formula	symmetry	theory	remark	result
ZrAgZn	P$\bar{6}$2m, no. 189	DFT-PBEsol	-	average volume per atom 17.8 A^3/atom
MnPd2In	I4/mmm	MACE-MPA-0 (machine-learned potential)	doubtful: it relaxed to a cell whose proportions differ from the given one's by over 8%	G$_{VRH}$ 41.65 GPa; Hill Young's modulus E$_H$ 112.7 GPa; elastic stiffness coefficient c$_{11}$ 179.4 GPa; elastic stiffness coefficient c$_{12}$ 72.39 GPa; elastic stiffness coefficient c$_{13}$ 125.8 GPa; elastic stiffness coefficient c$_{33}$ 165.1 GPa